Crystal  Symmetry  Case  Functional  Computed band gap [eV]
hexagonal AlAu2Hf  #194  (10-10) facet, 3.8 Å thick layer  HSE06 hybrid DFT  0.00